Relaxed structures from a DFT study of Te on Ge's site at the perfect screw dislocation in Ge (Fd-3m)

They can include metastable forms and reference structures, such as a clean host or a free molecule. Learned potentials proposed many of the starting structures, and made any amorphous part.

The defect in the dipole's cell (Ge575Te), relaxed in r2SCAN:
576
Lattice="21.2816 -19.7002 2.0054 20.7081 19.7002 -2.014 0 0 16.0607" pbc="T T T"
Ge 30.177 10.265 -1.018
Ge 27.841 9.501 -0.795
Ge 13.873 9.357 -0.707
Ge 25.499 6.275 -0.629
Ge 13.868 6.899 -0.65
Ge 16.189 10.206 -0.577
Ge 23.172 10.301 -0.588
Ge 25.488 13.596 -0.616
Ge 18.553 6.142 -0.493
Ge 20.865 6.992 -0.495
Ge 20.856 9.452 -0.53
Ge 16.185 12.667 -0.537
Ge 23.166 12.759 -0.525
Ge 18.5 13.511 -0.47
Ge 18.584 3.685 -0.353
Ge 18.476 15.969 -0.332
Ge 20.781 16.825 -0.315
Ge 20.713 19.28 -0.058
Ge 16.45 0.379 -0.036
Ge 40.806 0.406 0.002
Ge 14.194 -0.477 0.052
Ge 5.837 0.471 0.086
Ge 30.045 0.588 0.155
Ge 25.766 -3.651 0.435
Ge 14.122 -2.939 0.376
Ge 5.713 2.918 0.377
Ge 36.073 3.63 0.387
Ge 33.758 2.765 0.498
Ge 8.048 3.664 0.636
Ge 11.832 -6.291 0.744
Ge 11.842 -3.873 0.667
Ge 28.065 -2.776 0.694
Ge 8.047 6.142 0.745
Ge 30.452 -6.967 0.942
Ge 31.361 6.995 0.854
Ge 31.367 9.451 0.937
Ge 30.464 -9.44 0.991
Ge 10.364 9.402 1.039
Ge 9.477 -6.977 1.076
Ge 10.364 6.937 1.108
Ge 29.002 3.909 1.233
Ge 29.005 6.321 1.179
Ge 32.773 -6.171 1.259
Ge 12.697 10.187 1.255
Ge 26.678 10.301 1.269
Ge 26.676 12.767 1.338
Ge 32.766 -3.691 1.368
Ge 7.067 -2.773 1.436
Ge 12.755 2.793 1.41
Ge 15.051 6.104 1.405
Ge 24.346 7.043 1.419
Ge 17.361 9.404 1.446
Ge 24.346 9.496 1.402
Ge 26.665 3.142 1.462
Ge 22.037 6.183 1.52
Ge 17.37 6.945 1.49
Ge 19.677 10.249 1.48
Ge 19.668 12.707 1.53
Ge 15.01 13.483 1.459
Ge 21.981 13.552 1.512
Ge 4.751 -3.637 1.558
Ge 35.097 -2.938 1.607
Ge 26.5 0.743 1.601
Ge 15.072 3.643 1.551
Ge 10.757 -0.568 1.675
Ge 19.755 2.863 1.689
Ge 22.057 3.723 1.65
Ge 21.949 16.008 1.66
Ge 34.968 -0.489 1.879
Ge 17.541 -0.452 2.034
Ge 24.372 -0.375 1.96
Ge 2.288 0.439 1.987
Ge 12.975 0.366 1.966
Ge 19.838 0.41 1.972
Ge 37.289 0.375 1.984
Ge 6.974 -0.34 2.116
Ge 20.035 -16.839 2.271
Ge 22.342 -15.985 2.296
Ge 22.278 -3.674 2.327
Ge 17.603 -2.908 2.281
Ge 37.249 2.823 2.346
Ge 22.318 -13.528 2.436
Ge 19.971 -6.99 2.447
Ge 15.295 -3.753 2.385
Ge 24.606 -2.833 2.396
Ge 4.542 3.736 2.391
Ge 17.659 -12.76 2.472
Ge 24.633 -12.689 2.519
Ge 17.654 -10.297 2.527
Ge 19.973 -9.453 2.489
Ge 15.309 -6.208 2.524
Ge 22.289 -6.14 2.47
Ge 15.337 -13.601 2.558
Ge 24.632 -10.229 2.56
Ge 10.629 -2.892 2.614
Ge 32.553 3.656 2.629
Ge 12.993 -9.486 2.729
Ge 26.951 -9.392 2.708
Ge 12.996 -7.038 2.738
Ge 26.957 -6.935 2.656
Ge 30.238 0.655 2.771
Ge 9.201 3.003 2.77
Ge 32.548 6.125 2.782
Ge 29.285 -6.133 2.901
Ge 29.266 -3.665 2.895
Ge 30.179 10.274 3.005
Ge 9.104 0.593 3.051
Ge 8.302 -6.125 3.157
Ge 30.189 3.046 3.168
Ge 11.551 6.103 3.187
Ge 33.978 -7.058 3.261
Ge 8.318 -3.652 3.28
Ge 11.555 3.634 3.322
Ge 27.844 7.035 3.258
Ge 13.864 9.393 3.314
Ge 27.847 9.494 3.256
Ge 31.604 -2.941 3.411
Ge 25.51 6.249 3.427
Ge 13.873 6.927 3.372
Ge 16.188 10.214 3.439
Ge 23.168 10.289 3.432
Ge 25.483 13.583 3.388
Ge 25.51 3.8 3.53
Ge 18.543 6.135 3.521
Ge 20.858 6.985 3.52
Ge 20.852 9.444 3.483
Ge 16.18 12.673 3.477
Ge 23.163 12.747 3.49
Ge 18.494 13.519 3.547
Ge 36.282 -3.758 3.603
Ge 3.545 -2.835 3.628
Te 27.851 -0.358 3.606
Ge 16.262 2.818 3.617
Ge 38.588 -2.911 3.698
Ge 23.222 2.912 3.68
Ge 18.573 3.675 3.66
Ge 18.469 15.978 3.687
Ge 20.774 16.829 3.705
Ge 38.527 -0.454 3.933
Ge 3.377 -0.392 3.983
Ge 21.005 -0.418 4.008
Ge 16.31 0.372 3.987
Ge 33.926 0.362 4.009
Ge 40.829 0.402 3.987
Ge 23.285 0.456 3.962
Ge 20.689 19.282 3.985
Ge 13.992 -0.491 4.101
Ge 5.636 0.457 4.067
Ge 23.518 -16.809 4.276
Ge 18.855 -16.029 4.313
Ge 18.773 -3.728 4.306
Ge 21.079 -2.873 4.289
Ge 31.712 -0.612 4.318
Ge 18.798 -6.187 4.446
Ge 14.118 -2.938 4.39
Ge 5.71 2.918 4.394
Ge 36.056 3.642 4.416
Ge 18.828 -13.57 4.459
Ge 25.805 -13.508 4.529
Ge 21.145 -12.726 4.454
Ge 21.139 -10.266 4.499
Ge 16.482 -7.026 4.519
Ge 23.46 -6.967 4.503
Ge 25.827 -3.668 4.48
Ge 14.17 -12.78 4.615
Ge 16.484 -9.485 4.551
Ge 23.457 -9.428 4.552
Ge 25.781 -6.13 4.62
Ge 11.784 -3.686 4.644
Ge 33.734 2.796 4.551
Ge 28.129 -12.698 4.709
Ge 14.169 -10.325 4.686
Ge 28.132 -10.243 4.733
Ge 11.786 -6.164 4.746
Ge 7.991 3.852 4.693
Ge 8.002 6.27 4.779
Ge 28.166 -2.869 4.921
Ge 31.358 6.952 4.864
Ge 31.357 9.42 4.948
Ge 30.468 -9.479 5.001
Ge 30.472 -7.026 4.959
Ge 9.47 -6.961 5.104
Ge 10.36 6.948 5.122
Ge 10.37 9.404 5.065
Ge 29.04 6.154 5.211
Ge 32.824 -6.312 5.263
Ge 32.852 -3.89 5.343
Ge 29.04 3.67 5.314
Ge 12.697 10.197 5.304
Ge 26.659 10.322 5.285
Ge 7.076 -2.816 5.418
Ge 15.049 6.088 5.418
Ge 24.34 9.489 5.426
Ge 26.658 12.777 5.359
Ge 12.763 2.756 5.459
Ge 26.697 2.947 5.514
Ge 22.029 6.182 5.537
Ge 17.367 6.938 5.507
Ge 24.34 7.032 5.45
Ge 17.361 9.401 5.46
Ge 19.678 10.247 5.494
Ge 19.671 12.708 5.541
Ge 15.017 13.482 5.485
Ge 21.987 13.556 5.524
Ge 4.756 -3.658 5.56
Ge 35.12 -2.944 5.618
Ge 15.079 3.621 5.571
Ge 9.072 0.546 5.692
Ge 19.748 2.863 5.702
Ge 22.051 3.724 5.67
Ge 21.958 16.015 5.672
Ge 35.168 -0.478 5.92
Ge 26.754 0.509 5.938
Ge 17.537 -0.457 5.998
Ge 6.855 -0.389 5.981
Ge 24.467 -0.424 5.981
Ge 19.819 0.407 5.959
Ge 37.429 0.375 6.001
Ge 12.855 0.322 6.131
Ge 2.283 0.435 6.054
Ge 20.039 -16.846 6.28
Ge 22.346 -15.999 6.307
Ge 22.249 -3.697 6.335
Ge 17.593 -2.911 6.286
Ge 22.321 -13.541 6.449
Ge 15.287 -3.76 6.403
Ge 24.568 -2.871 6.382
Ge 37.269 2.819 6.35
Ge 4.537 3.732 6.404
Ge 17.654 -12.758 6.491
Ge 24.636 -12.705 6.535
Ge 17.65 -10.298 6.545
Ge 19.968 -9.458 6.506
Ge 19.962 -6.999 6.466
Ge 15.305 -6.218 6.531
Ge 22.277 -6.158 6.481
Ge 15.335 -13.597 6.587
Ge 24.629 -10.251 6.574
Ge 9.201 2.867 6.638
Ge 12.981 -9.495 6.713
Ge 26.956 -9.45 6.721
Ge 12.982 -7.035 6.702
Ge 26.956 -6.992 6.671
Ge 32.504 3.631 6.688
Ge 10.63 -3.022 6.777
Ge 32.521 6.109 6.812
Ge 29.372 -3.889 6.863
Ge 29.312 -6.303 6.96
Ge 31.709 -0.655 6.972
Ge 30.174 10.253 7.014
Ge 10.726 -0.614 7.064
Ge 8.28 -6.123 7.183
Ge 11.53 6.097 7.2
Ge 27.835 7.029 7.223
Ge 27.838 9.481 7.238
Ge 33.983 -7.047 7.329
Ge 8.278 -3.655 7.33
Ge 31.662 -3.076 7.293
Ge 30.192 2.863 7.343
Ge 11.512 3.626 7.309
Ge 13.874 9.354 7.326
Ge 25.522 6.195 7.431
Ge 13.867 6.896 7.383
Ge 25.486 13.596 7.416
Ge 18.55 6.142 7.539
Ge 20.863 6.99 7.54
Ge 20.854 9.45 7.502
Ge 16.188 10.206 7.455
Ge 23.17 10.298 7.45
Ge 16.188 12.666 7.494
Ge 23.163 12.758 7.51
Ge 36.286 -3.761 7.62
Ge 3.565 -2.839 7.634
Ge 16.279 2.825 7.644
Ge 25.532 3.73 7.553
Ge 18.5 13.512 7.561
Ge 38.586 -2.909 7.726
Ge 23.222 2.89 7.687
Ge 18.583 3.684 7.68
Ge 18.478 15.97 7.7
Ge 20.781 16.83 7.716
Ge 33.841 0.306 7.88
Ge 23.266 0.431 7.945
Ge 27.888 -0.49 7.96
Ge 38.524 -0.455 7.998
Ge 3.516 -0.392 8.006
Ge 20.969 -0.428 8.001
Ge 16.449 0.379 7.995
Ge 40.806 0.407 8.028
Ge 20.712 19.284 7.97
Ge 14.191 -0.476 8.082
Ge 5.835 0.469 8.117
Ge 23.51 -16.809 8.302
Ge 18.866 -16.022 8.323
Ge 18.757 -3.729 8.319
Ge 21.064 -2.881 8.298
Ge 30.058 0.54 8.298
Ge 14.119 -2.939 8.405
Ge 5.712 2.915 8.408
Ge 36.066 3.621 8.419
Ge 18.836 -13.565 8.47
Ge 21.151 -12.724 8.464
Ge 21.142 -10.266 8.512
Ge 16.467 -7.031 8.537
Ge 23.453 -6.969 8.514
Ge 18.783 -6.189 8.46
Ge 25.77 -3.679 8.463
Ge 33.751 2.748 8.536
Ge 25.807 -13.513 8.555
Ge 14.146 -12.777 8.635
Ge 16.473 -9.491 8.568
Ge 23.46 -9.428 8.563
Ge 25.776 -6.142 8.622
Ge 14.146 -10.308 8.7
Ge 11.839 -3.877 8.697
Ge 28.114 -2.898 8.662
Ge 8.046 3.659 8.669
Ge 28.121 -12.685 8.781
Ge 28.13 -10.236 8.786
Ge 11.829 -6.296 8.774
Ge 8.047 6.136 8.782
Ge 31.349 6.97 8.89
Ge 30.498 -7.074 9.011
Ge 31.359 9.432 8.969
Ge 30.482 -9.517 9.053
Ge 9.474 -6.986 9.107
Ge 10.375 9.375 9.101
Ge 28.996 6.274 9.216
Ge 10.367 6.918 9.16
Ge 32.793 -6.201 9.3
Ge 28.982 3.852 9.285
Ge 12.704 10.176 9.295
Ge 26.676 10.295 9.297
Ge 32.812 -3.719 9.407
Ge 12.752 2.793 9.443
Ge 15.05 6.103 9.437
Ge 24.349 9.478 9.431
Ge 26.675 12.763 9.367
Ge 7.065 -2.774 9.468
Ge 22.039 6.172 9.55
Ge 17.367 6.945 9.521
Ge 24.354 7.015 9.451
Ge 17.361 9.404 9.477
Ge 19.675 10.251 9.51
Ge 15.018 13.478 9.496
Ge 21.977 13.56 9.54
Ge 4.749 -3.637 9.589
Ge 35.128 -2.948 9.644
Ge 26.708 2.898 9.555
Ge 15.07 3.642 9.583
Ge 19.666 12.709 9.561
Ge 10.755 -0.569 9.705
Ge 19.757 2.858 9.72
Ge 22.062 3.71 9.684
Ge 21.947 16.014 9.691
Ge 34.991 -0.497 9.908
Ge 26.639 0.422 9.856
Ge 24.376 -0.411 10.003
Ge 2.288 0.441 10.016
Ge 12.973 0.367 9.998
Ge 19.837 0.404 10.005
Ge 37.304 0.375 10.013
Ge 17.538 -0.455 10.065
Ge 6.973 -0.342 10.147
Ge 20.035 -16.838 10.299
Ge 22.342 -15.985 10.326
Ge 22.241 -3.704 10.343
Ge 17.597 -2.912 10.312
Ge 15.29 -3.757 10.416
Ge 24.549 -2.855 10.39
Ge 37.255 2.824 10.375
Ge 4.542 3.739 10.422
Ge 22.318 -13.528 10.466
Ge 17.653 -12.767 10.503
Ge 24.634 -12.69 10.549
Ge 19.966 -9.463 10.519
Ge 19.957 -7.003 10.477
Ge 22.272 -6.162 10.493
Ge 15.332 -13.61 10.59
Ge 17.647 -10.305 10.558
Ge 24.634 -10.231 10.588
Ge 15.303 -6.213 10.555
Ge 10.629 -2.894 10.644
Ge 26.952 -9.392 10.74
Ge 26.961 -6.935 10.682
Ge 32.544 3.64 10.669
Ge 12.986 -9.497 10.76
Ge 12.99 -7.047 10.769
Ge 29.327 -3.692 10.806
Ge 9.202 3 10.802
Ge 32.544 6.11 10.816
Ge 29.305 -6.162 10.91
Ge 30.089 0.583 10.94
Ge 30.176 10.27 11.034
Ge 9.104 0.591 11.082
Ge 8.301 -6.128 11.186
Ge 30.192 2.998 11.207
Ge 11.555 6.093 11.23
Ge 33.992 -7.07 11.302
Ge 8.317 -3.655 11.31
Ge 27.84 7.029 11.282
Ge 27.844 9.488 11.282
Ge 31.636 -2.919 11.421
Ge 11.555 3.627 11.362
Ge 25.52 6.205 11.45
Ge 13.875 6.923 11.408
Ge 13.869 9.389 11.352
Ge 23.164 10.298 11.448
Ge 25.483 13.585 11.415
Ge 18.543 6.134 11.548
Ge 20.857 6.983 11.545
Ge 20.852 9.443 11.51
Ge 16.191 10.213 11.474
Ge 16.183 12.672 11.514
Ge 23.162 12.754 11.512
Ge 36.292 -3.763 11.645
Ge 16.261 2.816 11.647
Ge 25.535 3.742 11.555
Ge 18.495 13.52 11.58
Ge 38.594 -2.91 11.735
Ge 3.544 -2.832 11.659
Ge 23.231 2.895 11.711
Ge 18.57 3.674 11.687
Ge 18.471 15.98 11.723
Ge 20.775 16.833 11.739
Ge 27.957 -0.366 11.838
Ge 38.535 -0.452 11.966
Ge 3.376 -0.39 12.014
Ge 21.003 -0.422 12.04
Ge 16.306 0.37 12.017
Ge 23.286 0.44 11.996
Ge 33.969 0.369 12.036
Ge 40.835 0.406 12.018
Ge 20.69 19.285 12.018
Ge 13.989 -0.494 12.132
Ge 5.636 0.459 12.098
Ge 23.519 -16.807 12.306
Ge 18.86 -16.026 12.343
Ge 18.769 -3.731 12.338
Ge 21.075 -2.877 12.317
Ge 31.756 -0.58 12.31
Ge 14.118 -2.94 12.422
Ge 5.711 2.921 12.425
Ge 36.069 3.648 12.446
Ge 18.832 -13.566 12.489
Ge 21.149 -12.72 12.484
Ge 21.143 -10.259 12.53
Ge 23.458 -6.955 12.53
Ge 18.794 -6.19 12.477
Ge 25.753 -3.642 12.473
Ge 25.807 -13.505 12.56
Ge 14.165 -12.786 12.646
Ge 16.481 -9.488 12.582
Ge 23.463 -9.418 12.58
Ge 16.479 -7.029 12.55
Ge 25.78 -6.111 12.639
Ge 28.07 -2.78 12.636
Ge 33.752 2.801 12.578
Ge 28.129 -12.693 12.742
Ge 14.165 -10.331 12.717
Ge 11.784 -3.688 12.674
Ge 7.992 3.854 12.723
Ge 28.132 -10.236 12.765
Ge 11.784 -6.166 12.776
Ge 8.003 6.273 12.809
Ge 31.359 6.961 12.891
Ge 30.462 -9.458 13.039
Ge 30.468 -6.994 12.991
Ge 31.359 9.427 12.978
Ge 9.468 -6.964 13.133
Ge 10.365 9.421 13.096
Ge 29.04 6.172 13.239
Ge 10.358 6.959 13.153
Ge 32.826 -6.306 13.291
Ge 29.031 3.697 13.323
Ge 12.695 10.205 13.334
Ge 26.658 10.328 13.308
Ge 32.832 -3.885 13.375
Ge 7.076 -2.815 13.447
Ge 24.329 7.054 13.442
Ge 24.336 9.504 13.435
Ge 26.659 12.781 13.385
Ge 12.767 2.748 13.49
Ge 15.052 6.086 13.45
Ge 17.37 6.938 13.537
Ge 17.364 9.4 13.491
Ge 19.681 10.247 13.523
Ge 15.012 13.485 13.517
Ge 4.757 -3.656 13.589
Ge 35.109 -2.943 13.649
Ge 26.7 2.943 13.573
Ge 15.081 3.619 13.602
Ge 22.028 6.184 13.56
Ge 19.673 12.708 13.571
Ge 21.988 13.558 13.552
Ge 9.073 0.546 13.723
Ge 19.746 2.864 13.728
Ge 22.049 3.724 13.688
Ge 21.962 16.017 13.701
Ge 26.812 0.491 13.846
Ge 17.534 -0.457 14.026
Ge 35.184 -0.477 13.954
Ge 6.856 -0.388 14.01
Ge 24.503 -0.387 14.013
Ge 19.813 0.409 13.985
Ge 37.441 0.377 14.035
Ge 2.284 0.438 14.086
Ge 12.857 0.319 14.164
Ge 20.044 -16.841 14.31
Ge 22.351 -15.992 14.337
Ge 17.597 -2.91 14.32
Ge 15.291 -3.76 14.435
Ge 22.254 -3.684 14.365
Ge 24.567 -2.832 14.421
Ge 37.276 2.823 14.381
Ge 4.539 3.739 14.434
Ge 22.327 -13.532 14.48
Ge 17.659 -12.752 14.521
Ge 19.972 -9.451 14.537
Ge 19.966 -6.991 14.496
Ge 22.283 -6.145 14.513
Ge 15.341 -13.591 14.617
Ge 24.642 -12.69 14.565
Ge 17.654 -10.292 14.575
Ge 24.635 -10.231 14.604
Ge 15.306 -6.216 14.562
Ge 12.982 -9.491 14.742
Ge 26.962 -9.418 14.747
Ge 12.983 -7.032 14.732
Ge 26.957 -6.95 14.691
Ge 9.203 2.868 14.667
Ge 32.521 3.654 14.707
Ge 29.255 -3.639 14.819
Ge 10.631 -3.021 14.808
Ge 32.53 6.128 14.838
Ge 29.275 -6.122 14.921
Ge 31.729 -0.622 14.941
Ge 10.727 -0.614 15.095
Ge 8.281 -6.12 15.211
Ge 11.532 6.097 15.224
Ge 27.833 7.055 15.245
Ge 31.62 -3.026 15.296
Ge 30.201 2.921 15.343
Ge 11.515 3.625 15.336
Ge 33.974 -7.038 15.363
Ge 8.279 -3.653 15.358
Ge 25.486 3.841 15.52
Ge 36.272 -3.758 15.654
Ge 3.568 -2.837 15.664
Ge 16.281 2.825 15.674
Ge 23.215 2.911 15.712
Ge 38.577 -2.909 15.758
Ge 33.844 0.327 15.9
Ge 38.523 -0.455 16.036
Ge 3.518 -0.39 16.036
Ge 20.969 -0.415 16.025
Ge 27.828 -0.374 15.972
Ge 23.264 0.448 15.956
Ge 23.513 -16.805 16.333
Ge 21.081 -2.866 16.338
Ge 18.872 -16.018 16.354
Ge 18.772 -3.722 16.353
Ge 18.841 -13.561 16.5
Ge 21.155 -12.717 16.495
Ge 21.147 -10.258 16.543
Ge 23.461 -6.953 16.548
Ge 18.791 -6.182 16.492
Ge 25.809 -13.503 16.584
Ge 16.479 -9.484 16.598
Ge 23.465 -9.415 16.595
Ge 16.474 -7.025 16.567
Ge 14.154 -12.765 16.664
Ge 14.151 -10.298 16.73
Ge 25.783 -6.119 16.656
Ge 28.124 -12.67 16.807
Ge 28.129 -10.217 16.809
